DFT results

BaSr₂Fe₂N₄ (Immm); r2SCAN meta-GGA; average partial charge on barium by Bader partitioning 1.47 e; average partial charge on strontium by Bader partitioning 1.49 e; average partial charge on iron by Bader partitioning 0.79 e; average partial charge on nitrogen by Bader partitioning -1.51 e
Mo₃NiPtN (P2₁3); r2SCAN meta-GGA; unscreened Drude plasma frequency ħω_p 1.40 eV; percentage of solar radiation absorbed by an opaque slab 35 %; visible transmittance T_vis at a film thickness of 10 nm 10 %; average imaginary part of the interband relative permittivity (800–2500 nm) 64